Formula; Symmetry; System; Method; Remark; Result
COS on H-terminated Si0.5Ge0.5(100)-(2×1), with one H per dimer atom; -; coverage 0.82 per nm², intact; ωB97M-V//r2SCAN+rVV10; "not checked against measurements; one random arrangement of the alloy"; electronic adsorption energy ΔE_ads, exothermic negative -0.27 eV
monolayer CuInP2S6 in the CuInP2S6-type structure; -; at -4% biaxial strain, uniform polarization reversal at fixed lattice, starting with the dipole pointing up, s is the path length over all atoms; r2SCAN+rVV10; not checked against measurements; "height of the mobile cation above the layer's middle at s = 0.24 Å 1.10 Å; height of the mobile cation above the layer's middle at s = 0.47 Å 0.88 Å; height of the mobile cation above the layer's middle at s = 0.71 Å 0.66 Å; height of the mobile cation above the layer's middle at s = 0.94 Å 0.44 Å; height of the mobile cation above the layer's middle at s = 1.17 Å 0.23 Å; height of the mobile cation above the layer's middle at s = 1.42 Å 0.00 Å"
gas-phase reaction Mg(OiPr)2 → MgH(OiPr) + Me2CO; -; -; transition-state theory on PBE0-D3(BJ); "not checked against measurements; the saddle lies below the separated products"; "log10 of the high-pressure-limit rate constant in s⁻¹ at 200 °C 0.8; log10 of the high-pressure-limit rate constant in s⁻¹ at 300 °C 3.0; log10 of the high-pressure-limit rate constant in s⁻¹ at 400 °C 4.7"
I-adatom-covered TiSi(210) (Si-terminated, axes b < c < a); -; 0.97 nm² cell; rev-vdW-DF2; "not checked against measurements; lies above a mixture of thinner and denser layers in rev-vdW-DF2"; integral formation energy per adsorbate at 2.1 nm⁻², referred to gaseous I2 -1.61 eV
interstitial hydrogen in a monoclinic ZrO2(010) stack between TiN(001) electrodes, enriched by 5.5 O per nm²; -; 2.0 Å from the electrode's outer plane at interface 1, 9.2×10¹³ per cm²; DFT (r2SCAN); one site in one model; "defect-to-electrode electron transfer (Bader charge analysis) 0.38; nearest-neighbour distance of the H atom (H–O) 0.970 angstrom; atoms-in-molecules (AIM) net charge on the hydrogen atom 0.59 e"
Al on the Cu site at the (112)[1-10] symmetric tilt grain boundary in θ-CuAl2; -; one antisite atom per 0.83 nm²; RPBE; "not checked against measurements; the fracture surfaces are metastable"; Rice-Wang Δ(2γ_int) per antisite atom, negative if embrittling, with the antisite atom at its most stable site on either fracture surface -0.35 eV
defective monoclinic HfO2 (P21/c) containing non-charge-compensated O vacancies, 1.56% of O sites; -; clamped to the polar phase's (111) plane at -2% biaxial strain, in its own lowest orientation, Hf32O63 cell; r2SCAN+rVV10; the monoclinic phase is strongly distorted; "mean Born charge of hafnium 5.13 e; mean Born charge of oxygen -2.61 e"
one Ir atom adsorbed on 2% biaxially tensile-strained free-standing monolayer h-BN with a single B vacancy; -; at the transition state for passing through; r2SCAN+rVV10; -; "distance from the sheet's mid-plane 0.01 angstrom; QB(Ir) 0.91 e; atomic moment of iridium by Hirshfeld analysis 0.00 μ_B; N↑ − N↓ 0 μ_B; nearest-neighbour Ir–N distance 1.82 angstrom; deformation energy of the sheet 0.71 eV"
amorphous In-Ga-O with In:Ga = 1:5; -; "O atom (neighbours Ga at 1.87 Å (which has 4 O), Ga at 1.87 Å (4 O), Ga at 1.92 Å (3 O); 3.24 Å from the defect) at an O vacancy (charge +1; the missing O was bonded to 3 Ga; nearest metals Ga at 1.7 Å, Ga at 2.7 Å, Ga at 2.7 Å, Ga at 3.2 Å and Ga at 3.3 Å)"; DFT (r2SCAN); "a learned potential made the glass; this form is never the stable one in HSE06"; "l = 0 component of the spin population in the atom's PAW augmentation sphere 0.007 electrons; p-orbital spin population in the atom's PAW sphere 0.038 electrons"
alpha-quartz silica; -; phosphorus dopant on a silicon site neighboring the oxygen self-interstitial (P_Si–O_i), in its lowest form at each charge; hybrid DFT (HSE06); "the supercell may bias an open shell's anisotropy; not checked against measurements"; "lowest eigenvalue of the elastic dipole tensor in charge state 0 (positive for lattice expansion) -0.6 eV; second-largest principal component of the elastic dipole tensor for charge state 0 (positive if the defect expands the lattice) 0.9 eV; largest principal value of the elastic dipole tensor in charge state 0 (positive for lattice expansion) 2.1 eV"
CH3CH(CH)CH3 adsorbed on Al/Co-terminated CoAl(110); -; -; rev-vdW-DF2; some starts fell apart, so it may be short-lived; "Bader net charge Q_ads -0.65 e; ΔΦ_ads at an area of 0.91 nm² per adsorbate -0.74 eV; highest harmonic wavenumber of the adsorbate 3007 cm^-1"
bare TiN(100); -; reaction CF3COOH → O2CCF3* + H* (with the H going to the surface's N), 1.16 nm² cell; rev-vdW-DF2//r2SCAN+rVV10; not checked against measurements; energy of the adsorbed products relative to the separated reactants -1.78 eV
SiCl(CH3)2(N(CH3)2) + SiH3CH3 product channel of the gas-phase SiCl(CH3)3 + SiH3N(CH3)2 reaction; -; -; PW6B95-D3(BJ)//ωB97X-D3(BJ); not checked against measurements; ΔHr(T = 298 K) -15.4 kJ mol⁻¹
one Ag atom on defect-free freestanding single-layer 1T-ZrS2; -; -; r2SCAN+rVV10; "this method missed its lab check; may not be converged"; "saddle-point energy for permeation relative to the free atom 1.23 eV; energy of the penetration transition state referenced to bulk Ag 4.39 eV"
gaseous MoHBr4; -; -; PBE0-D3(BJ); -; "central-atom-to-ligand Mo-H distance 1.645 angstrom; r_min(Mo–Br), centre to ligand 2.362 angstrom; longest molybdenum-bromine distance from centre to ligand 2.413 angstrom; IAO atomic charge at the Mo center 0.91 e; Bader partial charge on the Mo centre 1.65 e"
HF-induced Si–Si bond scission in the silicon model cluster SiH(SiH3)2–SiH3 in the aqueous phase; -; 3 further explicit waters, etchant at 1 mol/L, an alternative to the lowest path found, associative path; DLPNO-CCSD(T)/CBS//B3LYP-D4 plus ωB97M-V/SMD solvation; this method missed its lab check; activation free energy at 25 °C (largest rise from the reactants or any earlier minimum) 136.1 kJ mol⁻¹
gallium arsenide; No. 216; in shear on (110) along [1-10], other stresses relaxed; DFT (r2SCAN); -; "relative volume change at 1.4% shear strain 0.0 %; relative volume change at 3.5% shear strain 0.0 %; relative volume change at 7% shear strain -0.1 %; relative volume change at 10.5% shear strain -0.2 %; relative volume change at 14% shear strain -0.3 %; relative volume change at 17.5% shear strain -0.6 %"
bare Si(100), with buckled dimers (p(2×2)); -; Hf atom (bonded to 4 I, and to 2 Si of the surface) of intact adsorbed HfI4, coverage 0.85 per nm²; r2SCAN ΔSCF on r2SCAN+rVV10 geometries; "not checked against measurements; less sure for a transition metal in a compound"; initial-state component of the Hf 4f7/2 binding energy shift with respect to Hf coordinated by 4 I atoms in gaseous HfI4 -0.38 eV
tantalum; No. 229; nickel substitutional (Ni_Ta); PBEsol + defect scattering theory; -; dρ_0/dc (c → 0) 3.37 μΩ cm per at.%
Y in place of Al paired with O in place of N at the 180° domain wall on (11-20) in wurtzite AlN; -; the armchair inversion boundary, charge +1, defect at (0.333, 0.667, 0) and (-0.333, 0.333, 0) of the non-polar parent's cell, one defect per 107 Å² of wall, wall moving held flat; r2SCAN+rVV10; not checked against measurements; barrier to domain-wall motion in the defect-free reference, same wall area 2.042 eV
α-AlF3(01-12) at the hexacoordinated surface site; -; ligand transfer F* + AlCl(CH3)2 → Cl* + AlF(CH3)2, which hands Cl to a top Al atom (originally bonded to 6 F), 1.92 nm² cell; transition-state theory on HSE06-D3(BJ)//r2SCAN+rVV10; "r2SCAN+rVV10 missed its lab check on barriers; a higher saddle may lie on the way; a lower path may exist; the products lie above the transition state"; "base-10 logarithm of the forward rate constant in s⁻¹ at 150 °C, with the adsorbed state as the initial state -3.3; base-10 logarithm of the forward rate constant in s⁻¹ at 250 °C, with the adsorbed state as the initial state -0.3; base-10 logarithm of the forward rate constant in s⁻¹ at 350 °C, with the adsorbed state as the initial state 1.8"
disilicon dinitride oxide; No. 36; titanium dopant on a silicon site (Ti_Si), charge -1, spin 1/2, about C1 symmetry, nucleus: Si with 1 O at 1.64 Å and 3 N at 1.67 to 1.75 Å, 2.99 Å from the atom with the most spin; hybrid DFT (HSE06); the isotropic part lacks core polarization; "²⁹Si principal hyperfine coupling constant (smallest in magnitude) -18.2 MHz; ²⁹Si A-tensor principal component of second-largest magnitude -18.9 MHz; largest-magnitude principal value of the ²⁹Si hyperfine tensor -21.4 MHz"
wurtzite AlN with In on 25% of the cation sites, with the dopants confined to every second basal plane; -; stress-free, Al36In12N48 cell; hybrid DFT (HSE06); the same calculation in r2SCAN+rVV10 missed its lab check; kt2 (electromechanical coupling) 4.4 %
first transition state in the aqueous cleavage of the Si-H bond of Si(SiH3)(OH)2-H (a cluster model of silicon) by HF; -; "3 further explicit waters, etchant at 1 mol/L, associative path; at this point: Si-F forms and H transfer"; B3LYP-D4/C-PCM; -; "Si–H distance to the leaving group 1.475 angstrom; imaginary-mode frequency νi (magnitude) 139 cm^-1; Si-F distance (forming bond) 2.204 angstrom; angle θ between the incipient bond and the bond to the leaving group (LG) 78 °"
amorphous In-Ga oxide (In:Ga = 1:1); -; "O atom (bonded to 3 In and 1 Ga; 3.80 Å from the defect) at interstitial H (charge +1; as a hydroxyl; nearest metals Ga at 2.4 Å, Ga at 2.5 Å, In at 2.5 Å, In at 2.6 Å and Ga at 3.1 Å)"; HSE06 on r2SCAN geometries; "such values missed their lab check; a learned potential made the glass"; electric quadrupole coupling constant C_Q of the O-17 nucleus -1.30 MHz
hydroxylated m-HfO2(-111) (2.3 terminal OH and 2.3 μ-OH per nm²); -; "band of the skeletal bend at Hf bonded to seven O (mixed with the skeletal bend at Mo bonded to Cl and four O; 3 modes per cell) at the reacting site after the step O-H* + MoO2Cl2 → O-MoO2Cl* + HCl, 1.3 nm² cell"; r2SCAN+rVV10; "not checked against measurements; the product may have lower forms; less sure, as it couples to atoms that were held"; surface-normal component of the infrared intensity per cell 37 km/mol
gas-phase reaction W(NEtMe)5 → W(NHMe)(NEtMe)4 + C2H4; -; -; transition-state theory on PBE0-D3(BJ); not checked against measurements; "log10 of the high-pressure-limit rate constant in s⁻¹ at 200 °C -12.3; log10 of the high-pressure-limit rate constant in s⁻¹ at 300 °C -7.8; log10 of the high-pressure-limit rate constant in s⁻¹ at 400 °C -4.7"
wurtzite AlN with 8.33% Ca and 8.33% Ti on the cation sublattice; -; stress-free, one quasi-random Al40Ca4Ti4N48 cell; DFT (PBEsol); the same calculation in r2SCAN+rVV10 missed its lab check; "basal-plane high-frequency permittivity ε∞,11, 3 ∥ c 5.14; high-frequency dielectric constant parallel to the c axis 5.48"
clean (110) surface of InP; -; "reaction Si2H6(g) → SiH3* + SiH3* (dissociative adsorption; SiH3 goes to the In atom and SiH3 to the P atom) at two top atoms that surface each other across a trough (bare In and bare P), 1.47 nm² cell"; r2SCAN+rVV10; -; "product bond length r(Si–In) for the newly formed bond 2.60 angstrom; product bond length r(Si–P) for the newly formed bond 2.24 angstrom"
amorphous In-Zn-O with In:Zn = 1:3; -; "O atom (bonded to 2 In and 2 Zn; 3.15 Å from the defect) at interstitial H (charge +1; as a hydroxyl; nearest metals Zn at 2.3 Å, In at 2.7 Å, Zn at 2.7 Å, Zn at 2.8 Å and In at 2.8 Å)"; LAK on r2SCAN geometries; "such values missed their lab check; a learned potential made the glass"; electric quadrupole coupling constant C_Q of the O-17 nucleus 3.21 MHz
BCl3* on Ir(111); -; -; optB88-vdW//rev-vdW-DF2; the same calculation in rev-vdW-DF2 missed its lab check on binding energies; "harmonic Gibbs free energy of adsorption at 10 Pa and 200 °C 0.03 eV; harmonic Gibbs free energy of adsorption at 10 Pa and 300 °C 0.28 eV; harmonic Gibbs free energy of adsorption at 10 Pa and 400 °C 0.53 eV"
bare Ru(0001); -; "surface Ru atom (bonded to H and 9 Ru, and to B of the adsorbate; level with the adsorbate-free surface's top heavy atom; one of 3 alike) beside intact adsorbed BH3, coverage 0.99 per nm²"; PBEsol ΔSCF on r2SCAN+rVV10 geometries; its lab check passed, but had no case like this; "Ru 3d5/2 core-level binding energy (CLBE, Fermi-level reference, aligned to one measured peak) 279.79 eV; Ru 3d5/2 core-level shift with respect to the substrate line -0.20 eV"